Crystal & Case & Method & Remark & Binding energy (positive if bound) relative to interstitial H 4.9 Å into the amorphous Al2O3 (Fermi level at the VBM of bixbyite In2O3) [eV] & Binding energy (positive if bound) relative to interstitial H 4.9 Å into the amorphous Al2O3 (Fermi level at the CBM of bixbyite In2O3) [eV] \\
\hline
oxygen vacancy complexed with hydrogen in the vicinity of the interface of amorphous Al₂O₃ with bixbyite-type In₂O₃(001) & 1.2 Å deep in a-Al₂O₃, measured from interface 1 & r2SCAN meta-GGA & one site in one model; a lower structure may be missing; the passivant doesn't stay bonded at the defect; includes a wider rearrangement of the stack; its depth differs with its charge; not checked against measurements & 0.64 & 0.64 \\